Computed values

* ordered LiGa0.5Al0.5Si2As4 in No. 81: r²SCAN crystallographic density D_x 3.95 g/cm³, ΔE vs. competing phases 17 meV/atom, cohesive energy per atom 3.54 eV/atom
* Pt2Au3 in No. 166: r²SCAN crystallographic density D_x 19.68 g/cm³, ΔE vs. competing phases 29 meV/atom, cohesive energy per atom 4.30 eV/atom, DOS at the Fermi level 0.43 per eV per atom
* Ti4Au2SiN2 in No. 194: r²SCAN crystallographic density D_x 8.84 g/cm³, ΔE vs. competing phases 64 meV/atom, cohesive energy per atom 5.56 eV/atom, DOS at the Fermi level 0.52 per eV per atom
* W4Mo3As14Te14 in No. 143: optB86b-vdW crystallographic density D_x 6.79 g/cm³
* BaYCuSe3 in Pnma: r²SCAN crystallographic density D_x 5.42 g/cm³, ΔE vs. competing phases 34 meV/atom, cohesive energy per atom 4.75 eV/atom
* Pb4Zr9N6 in No. 166: r²SCAN crystallographic density D_x 8.94 g/cm³, ΔE vs. competing phases 64 meV/atom, cohesive energy per atom 6.08 eV/atom, DOS at the Fermi level 0.45 per eV per atom
* CsRb2Cu3(AsO4)2 in No. 166: r²SCAN crystallographic density D_x 4.42 g/cm³, ΔE vs. competing phases 17 meV/atom, cohesive energy per atom 4.05 eV/atom
* LaIr5 in P6/mmm: r²SCAN crystallographic density D_x 17.11 g/cm³, ΔE vs. competing phases 79 meV/atom, cohesive energy per atom 6.88 eV/atom, DOS at the Fermi level 1.24 per eV per atom
* Ca3Mg2As2Te2 in No. 164: r2SCAN+rVV10 crystallographic density D_x 3.91 g/cm³, ΔE vs. competing phases 21 meV/atom, cohesive energy per atom 3.84 eV/atom
* Ta3W4C2 in No. 139: r²SCAN crystallographic density D_x 16.96 g/cm³, ΔE vs. competing phases 105 meV/atom, cohesive energy per atom 8.18 eV/atom, DOS at the Fermi level 0.54 per eV per atom
* Ca12Si3O16(OH)4 in No. 18: r²SCAN crystallographic density D_x 3.11 g/cm³, cohesive energy per atom 5.63 eV/atom
* Cs4Zr15C12S6 in No. 147: r2SCAN+rVV10 crystallographic density D_x 3.85 g/cm³, ΔE vs. competing phases 123 meV/atom, cohesive energy per atom 6.69 eV/atom, DOS at the Fermi level 0.16 per eV per atom
* CaLa3N in Pm-3m: r2SCAN+rVV10 crystallographic density D_x 5.34 g/cm³, ΔE vs. competing phases 98 meV/atom, cohesive energy per atom 4.49 eV/atom, DOS at the Fermi level 1.13 per eV per atom
* Rb4TiNb18O49 in No. 71: r²SCAN crystallographic density D_x 4.32 g/cm³, cohesive energy per atom 6.52 eV/atom
* Bi2O2S in Pnnm: r²SCAN crystallographic density D_x 8.87 g/cm³, ΔE vs. competing phases -29 meV/atom, cohesive energy per atom 3.68 eV/atom
* Sn(PO4)F in No. 85: r²SCAN crystallographic density D_x 4.67 g/cm³, ΔE vs. competing phases -6 meV/atom, cohesive energy per atom 4.99 eV/atom
* CuTi4Se8 in No. 164: r2SCAN+rVV10 crystallographic density D_x 5.54 g/cm³, cohesive energy per atom 4.69 eV/atom, DOS at the Fermi level 0.44 per eV per atom
* InAl2Sb3 in No. 186: r2SCAN+rVV10 crystallographic density D_x 4.78 g/cm³, ΔE vs. competing phases 17 meV/atom, cohesive energy per atom 3.30 eV/atom
* Cs2MgGe in No. 63: r²SCAN crystallographic density D_x 3.52 g/cm³, ΔE vs. competing phases 59 meV/atom, cohesive energy per atom 1.89 eV/atom
* CsAlTa8SiTe8 in P4: r2SCAN+rVV10 crystallographic density D_x 8.58 g/cm³, ΔE vs. competing phases -33 meV/atom, cohesive energy per atom 5.66 eV/atom, DOS at the Fermi level 0.07 per eV per atom
* monoclinic 1T'-tungsten ditelluride: r2SCAN+rVV10 crystallographic density D_x 9.18 g/cm³, ΔE vs. competing phases -70 meV/atom, cohesive energy per atom 4.55 eV/atom, DOS at the Fermi level 0.13 per eV per atom; vs experiment: WTe2 (orthorhombic, Pmn21): density 9.43 g/cm³ (298 K)
* CaScHf3N5 in C2/m: r²SCAN crystallographic density D_x 9.53 g/cm³, cohesive energy per atom 6.85 eV/atom, DOS at the Fermi level 0.191 per eV per atom
* LaCu4Ga in No. 65: r²SCAN crystallographic density D_x 7.95 g/cm³, ΔE vs. competing phases 8 meV/atom, cohesive energy per atom 4.00 eV/atom, DOS at the Fermi level 0.49 per eV per atom
* NdBi2CuO4Cl2 in No. 119: HSE06 crystallographic density D_x 7.03 g/cm³, ΔE vs. competing phases 0 meV/atom